The etch step (*O)2SiF(OH) + HF(g) + NH3(g) → (*O)SiF2(OH) + *OH + NH3(g) (HF breaking the Si-O back bond, with NH3 as the proton's relay) on silanol-terminated alpha-quartz SiO₂ (0001) surface, 9.7 OH nm⁻², all geminal (1.44 nm² supercell) was studied in rev-vdW-DF2//r²SCAN+rVV10 (remark: r2SCAN+rVV10 missed its lab check on barriers), where its activation barrier (from the adsorbed state) equals 1.32 eV, its transition-state energy (relative to the separated reactants) equals -0.05 eV, its reverse barrier (from an intermediate) equals 0.55 eV and its overall barrier (largest rise from any state to a later one, desorption included) equals 1.32 eV. The ligand transfer F* + GeCl4 → Cl* + GeFCl3, which hands Cl to a top Si atom (originally bonded to 3 N and 1 F) on β-Si3N4(0001) with 6.0 F and 6.0 NH per nm² (1.50 nm² cell) was studied in ωB97M-V//r²SCAN+rVV10 (remark: r2SCAN+rVV10 missed its lab check on barriers), where its activation barrier (from the adsorbed state) equals 2.58 eV, its transition-state energy (relative to the separated reactants) equals 2.14 eV, its reverse barrier (from the adsorbed products) equals 1.96 eV and its overall barrier (largest rise from any state to a later one, desorption included) equals 2.58 eV. The etch step (*Si)GeBr3 + HBr(g) → *SiH + GeBr4(g) (HBr breaking the last Ge-Si back bond) on Si(111) surface with each topmost Si atom bonded to one H atom (cell area 1.15 nm²) was studied in HSE06-D3(BJ)//r²SCAN+rVV10 with a ωB97M-V cluster correction (remark: r2SCAN+rVV10 missed its lab check on barriers), where its activation barrier (from the adsorbed state) equals 2.60 eV, its transition-state energy (relative to the separated reactants) equals 2.34 eV, its reverse barrier (from the adsorbed products) equals 2.58 eV and its overall barrier (largest rise from any state to a later one, desorption included) equals 2.60 eV. Within HSE06-D3(BJ)//r²SCAN+rVV10, the reaction NH3 → NH2* + H* (dissociative adsorption) on bare Ge(100), with buckled dimers (p(2×2)) (1.28 nm² cell) (remark: r2SCAN+rVV10 missed its lab check on barriers) is found to have an activation barrier (from the adsorbed state) of 1.42 eV, a transition-state energy (relative to the separated reactants) of 0.23 eV and a reverse barrier of 0.94 eV.